{"formula": "a Si vacancy near the interface of nitrided SiO2 on the polar faces of 4H-SiC", "case": "5.8 Å into the 4H-SiC from interface 1, the Si face, (0001), of 4H-SiC against nitrided SiO2, at a site bonded to 4 C", "xc": "HSE06", "remark": "one site in one model; this method missed its lab check", "isotropic C-13 hyperfine coupling of the atom with the most spin (charge state -1) [MHz]": 124.9}